{"compound": "In1 Ir2 U2", "space_group": "P4/mbm", "method": "EV93", "theoretical Eg [eV]": 0.0}
{"compound": "Cu1 Ni2 Te6", "space_group": "C2/m", "method": "PBEsol+DMFT", "theoretical Eg [eV]": 0.0}
{"compound": "Nb1 Ti1 (110)", "space_group": "P4/nmm", "system": "9.2 Å thick film", "method": "r²SCAN", "theoretical Eg [eV]": 0.0}
{"compound": "N2 O1 Sn1 Ti4", "space_group": "Amm2", "method": "PBEsol+DMFT", "theoretical Eg [eV]": 0.0}
{"compound": "NdP", "space_group": "Fm-3m", "system": "(001) surface, 5.8 Å film", "method": "HSEsol", "theoretical Eg [eV]": 0.2}
{"compound": "Sc6Te5", "space_group": "C2/m", "method": "HSEsol+SOC", "theoretical Eg [eV]": 0.0}
{"compound": "Ir1 V5 (100)", "space_group": "Cmmm", "system": "4.3 Å thick film", "method": "HSE06", "theoretical Eg [eV]": 0.0}
{"compound": "Nb3Ir4Zn", "space_group": "P4/mmm", "system": "(110) surface, 6.1 Å film", "method": "HSE12", "theoretical Eg [eV]": 0.0}
{"compound": "S5 Sc6 Se1", "space_group": "C2/m", "method": "r²SCAN+SOC", "theoretical Eg [eV]": 0.0}
{"compound": "Hf4 In5 Mg1", "space_group": "P4/mmm", "method": "HISS", "theoretical Eg [eV]": 0.0}
{"compound": "Ba2 In1 Mg6 (100)", "space_group": "C2/m", "system": "21.2 Å thick film", "method": "HSE06", "theoretical Eg [eV]": 0.0}
{"compound": "Cl4 O1 Os1 Tl1", "space_group": "C2/m", "method": "HSE06", "theoretical Eg [eV]": 0.0}
{"compound": "Cu1 Hf4 P1 (101)", "space_group": "P4/mcc", "system": "4.0 Å thick film", "method": "HSE06", "theoretical Eg [eV]": 0.0}
{"compound": "Bi3 P1 S3 (010)", "space_group": "P2_1/m", "system": "6.1 Å thick film", "method": "PBEsol+D3(BJ)", "theoretical Eg [eV]": 0.0}
{"compound": "Br1 K3 O1", "space_group": "P4/mbm", "method": "LDA", "theoretical Eg [eV]": 0.7}
{"compound": "Bi1 Ga2 In6 (010)", "space_group": "C2/m", "system": "9.4 Å thick film", "method": "HSE06", "theoretical Eg [eV]": 0.0}